{"formula": "Au2Zn2In", "sg": "I4/mmm, tetragonal", "xc": "r²SCAN+SOC", "mean density of states in a window of roughly ±0.4 eV centred on EF [states/eV per atom]": 0.314}
{"formula": "Li2CuRhO4", "sg": "P2/m", "case": "Au substituting for Cu, 1 in 4", "xc": "DFT-HSE06", "mean density of states in a window of roughly ±0.4 eV centred on EF [states/eV per atom]": 0.034, "spin polarization ratio near the Fermi energy [%]": -89.15, "net spin magnetization integrated over the cell [μB]": 4, "largest on-site spin moment [μB]": 0.723}
{"formula": "Cu4NiSi2S7", "sg": "P1, triclinic", "case": "Ag_{Cu} (site 2 of 2), 1/8 substitution", "xc": "DFT-PBEsol", "mean density of states in a window of roughly ±0.4 eV centred on EF [states/eV per atom]": 0.453, "spin polarization ratio near the Fermi energy [%]": -16.06, "net spin magnetization integrated over the cell [μB]": 2.542, "largest on-site spin moment [μB]": 0.691}
{"formula": "B8 aluminium arsenide", "xc": "SCAN", "mean density of states in a window of roughly ±0.4 eV centred on EF [states/eV per atom]": 0.191}
{"formula": "La2RhPt3Si4", "sg": "P-4m2, tetragonal", "xc": "DFT-HSE06", "remark": "doubtful: the average over energy may be far from the value at the Fermi level itself, and can even change the other way", "mean density of states in a window of roughly ±0.4 eV centred on EF [states/eV per atom]": 0.382}
{"formula": "HfMoN2", "sg": "P-6m2, hexagonal", "xc": "DFT-HSE06", "mean density of states in a window of roughly ±0.4 eV centred on EF [states/eV per atom]": 0.330}
{"formula": "BaCuSi", "sg": "P213, cubic", "xc": "HSE12s", "mean density of states in a window of roughly ±0.4 eV centred on EF [states/eV per atom]": 0.494}
{"formula": "SrRhIrGe2", "sg": "I-4m2, tetragonal", "case": "V_{Rh}⁰, simulation box of 25 atoms", "xc": "DFT-r2SCAN", "mean density of states in a window of roughly ±0.4 eV centred on EF [states/eV per atom]": 0.311}
{"formula": "Pd5InSb", "sg": "P4/mmm, tetragonal", "xc": "DFT-HSE06", "mean density of states in a window of roughly ±0.4 eV centred on EF [states/eV per atom]": 0.164}
{"formula": "Mo2Pt4Ni3", "sg": "C2/m, monoclinic", "xc": "rVV10", "mean density of states in a window of roughly ±0.4 eV centred on EF [states/eV per atom]": 0.724}
{"formula": "Mg2YCu9", "sg": "C2/m, monoclinic", "xc": "HSE12", "mean density of states in a window of roughly ±0.4 eV centred on EF [states/eV per atom]": 0.307}
{"formula": "titanium trialuminide", "sg": "I4/mmm, tetragonal", "case": "Nb_{Al} (site 3 of 5), 8.33% Nb-doped", "xc": "DFT-HSE06", "mean density of states in a window of roughly ±0.4 eV centred on EF [states/eV per atom]": 0.289}
{"formula": "ZrTi6Ge4", "sg": "C2/m, monoclinic", "xc": "DFT-PBEsol", "mean density of states in a window of roughly ±0.4 eV centred on EF [states/eV per atom]": 0.945}
{"formula": "BaGe6", "sg": "P21/m, monoclinic", "xc": "rev-vdW-DF2", "mean density of states in a window of roughly ±0.4 eV centred on EF [states/eV per atom]": 0.336}
{"formula": "ordered Hf0.5Ti1.5Ga", "sg": "Pmc21, orthorhombic", "xc": "HISS", "mean density of states in a window of roughly ±0.4 eV centred on EF [states/eV per atom]": 0.557}
{"formula": "Ni3Cu", "sg": "P4/mmm, tetragonal", "xc": "DFT (LDA)", "mean density of states in a window of roughly ±0.4 eV centred on EF [states/eV per atom]": 1.347, "spin polarization ratio near the Fermi energy [%]": -50.08, "largest on-site spin moment [μB]": 0.566}
{"formula": "ZrAg2In", "sg": "Fm-3m, cubic", "case": "V_{Zr}⁰, simulation box of 32 atoms", "xc": "DFT-HSE06", "mean density of states in a window of roughly ±0.4 eV centred on EF [states/eV per atom]": 0.278}
{"formula": "ScTaCr4", "sg": "F-43m, cubic", "case": "Hf_{Sc}, 1/4 substitution", "xc": "WC", "mean density of states in a window of roughly ±0.4 eV centred on EF [states/eV per atom]": 0.662}
{"formula": "TiW", "sg": "Pmmn, orthorhombic", "xc": "r²SCAN+D3(BJ)", "mean density of states in a window of roughly ±0.4 eV centred on EF [states/eV per atom]": 1.121}
{"formula": "Pt2Te3", "sg": "R-3m", "case": "Sb substituting for Pt (next to 3 Pt and 3 Te), 1 in 16", "xc": "mBEEF", "mean density of states in a window of roughly ±0.4 eV centred on EF [states/eV per atom]": 0.375}
{"formula": "Sc6Se2S3", "sg": "C2/m, monoclinic", "xc": "HISS", "mean density of states in a window of roughly ±0.4 eV centred on EF [states/eV per atom]": 0.387}
{"formula": "Ag4BiSb", "sg": "F-43m, cubic", "case": "N_{i}⁰, simulation box of 24 atoms", "xc": "optB88-vdW", "mean density of states in a window of roughly ±0.4 eV centred on EF [states/eV per atom]": 0.351}
{"formula": "LaPdCuZn", "sg": "R3m, rhombohedral", "case": "Cu_{Pd}⁰, simulation box of 32 atoms", "xc": "DFT-HSE06", "mean density of states in a window of roughly ±0.4 eV centred on EF [states/eV per atom]": 0.506}
{"formula": "GdFeO3-type lanthanum titanium trioxide", "case": "Ag_{Ti}, 1/8 substitution", "xc": "DFT-PBEsol", "mean density of states in a window of roughly ±0.4 eV centred on EF [states/eV per atom]": 0.406}
{"formula": "RuB", "sg": "P-6m2", "case": "Sb substituting for Ru, 1 in 18", "xc": "r²SCAN+SOC", "mean density of states in a window of roughly ±0.4 eV centred on EF [states/eV per atom]": 0.273}
{"formula": "Ba2WAlO6", "sg": "Fm-3m, cubic", "case": "Zn_{Al}, 1/4 substitution", "xc": "MS1", "mean density of states in a window of roughly ±0.4 eV centred on EF [states/eV per atom]": 0.384}
{"formula": "CaFeCoC2", "sg": "I-4m2", "case": "Sr substituting for Ca, 1 in 5", "xc": "TM", "mean density of states in a window of roughly ±0.4 eV centred on EF [states/eV per atom]": 0.427}
{"formula": "Ta3AlB8", "sg": "P6/mmm", "case": "Ti substituting for Ta (site 1 of 2), 1 in 12", "xc": "DFT-PBEsol", "mean density of states in a window of roughly ±0.4 eV centred on EF [states/eV per atom]": 0.242}
{"formula": "ZrTi3C2S2", "sg": "P3m1, trigonal", "xc": "DFT-PBEsol", "mean density of states in a window of roughly ±0.4 eV centred on EF [states/eV per atom]": 0.280}
{"formula": "Cu3Au2Sn", "sg": "C2, monoclinic", "xc": "r²SCAN+SOC", "mean density of states in a window of roughly ±0.4 eV centred on EF [states/eV per atom]": 0.271}
{"formula": "GeSi13C2", "sg": "Cm", "case": "In substituting for Si (site 1 of 10), 1 in 26", "xc": "r²SCAN+SOC", "mean density of states in a window of roughly ±0.4 eV centred on EF [states/eV per atom]": 0.120}
{"formula": "TaNbCo5Ni", "sg": "P4/mmm, tetragonal", "xc": "DFT-r2SCAN", "mean density of states in a window of roughly ±0.4 eV centred on EF [states/eV per atom]": 0.777}